Computed values

Compound & Space group & System & Method & Remark & Result \\
\hline
Pt2GeSi & P21/m & - & DFT (PBEsol) & - & DOS within ~0.2 eV of E_F 0.244 states/eV per atom \\
L10 PdPt & - & (1 1 0) surface plane, thickness t = 13.6 Å & DFT (PBEsol) & - & DOS within ~0.2 eV of E_F 1.804 states/eV per atom \\
CNTaTi & R3m, No. 160 & (11-20) surface plane, thickness t = 9.2 Å & DFT (PBEsol) & - & DOS within ~0.2 eV of E_F 0.344 states/eV per atom \\
GeSiW & I4mm, No. 107 & (1 1 0) surface plane, thickness t = 11.5 Å & rev-vdW-DF2 & - & DOS within ~0.2 eV of E_F 0.586 states/eV per atom \\
PbPdRuZn & P4mm, No. 99 & (1 1 0) surface plane, thickness t = 6.8 Å & DFT (PBEsol) & - & DOS within ~0.2 eV of E_F 0.748 states/eV per atom \\
InNi2Sb & Pmn21, No. 31 & - & DFT-LDA & - & DOS within ~0.2 eV of E_F 0.392 states/eV per atom \\
TaNbC2 & P-6m2 & - & DFT (PBE) & - & DOS within ~0.2 eV of E_F 0.439 states/eV per atom; average band velocity magnitude at E_F 6.028 10⁵ m/s \\
InPd2Sb & Pmma, No. 51 & - & r2SCAN meta-GGA & - & DOS within ~0.2 eV of E_F 0.339 states/eV per atom \\
AgAl2Cu & R3m, No. 160 & (11-20) surface plane, thickness t = 7.2 Å & vdW-DF & - & DOS within ~0.2 eV of E_F 0.315 states/eV per atom \\
CuS2Sn & P4mm, No. 99 & nanosheet, 2 ML & rev-vdW-DF2 & doubtful & DOS within ~0.2 eV of E_F 0.413 states/eV per atom \\
GaTh2 & I4/mcm, No. 140 & - & LDA (VWN) & - & DOS within ~0.2 eV of E_F 0.987 states/eV per atom \\
MoNbS4 & Cm, No. 8 & - & vdW-DF-C09 & - & DOS within ~0.2 eV of E_F 0.495 states/eV per atom \\